DFT results

[PBEsol ΔSCF on r2SCAN+rVV10 geometries] (101)-oriented α-cristobalite SiO2 with a single-silanol surface concentration of 4.9 × 10¹⁴ cm⁻², Ni atom (in HNiS; bonded to S, and to 2 O of the surface) of the adsorbed product of the step O-Ni(C5H5)* + H2S → O-Ni(SH)* + CpH (earlier: NiCp2 binds at O-H and loses Cp as CpH), adsorbed at a surface density of 0.61 × 10¹⁴ per cm² (remark: its lab check passed, but had no case like this; its calibration, in a metal, may not carry over; the product may have lower forms; less sure, as electrons probably drifted into a level that the hole pulls down; about the mean of a spin-split line; functionals disagree widely; less sure for a transition metal in a compound): Ni 2p3/2 core ionization energy (relative to the vacuum level of the surface with no adsorbate, calibrated using one experimental peak) = 860.38 eV
[PBEsol ΔSCF on r2SCAN+rVV10 geometries] clean Ni(111), surface Ni atom (bonded to 9 Ni, and to O and C of the adsorbate; 0.1 Å above the adsorbate-free surface's top heavy atom) beside the adsorbed product of the step CoCp(CO)2 → Co(C5H5)(CO)* + CO*, adsorbed at a surface density of 1.20 × 10¹⁴ per cm² (remark: its lab check passed, but had no case like this; its calibration, in a metal, may not carry over; the product may have lower forms; about the mean of a spin-split line): Ni 2p3/2 binding energy (referenced to the Fermi level, calibrated to one measured line) = 851.99 eV